PBE+U predicts that Ge2O8SrV2 (space group No. 165) has a largest atomic spin magnetic moment of 1.880 μ_B. HSE06 predicts that O6Pb2SbV (space group No. 25) has a largest atomic spin magnetic moment of 1.010 μ_B.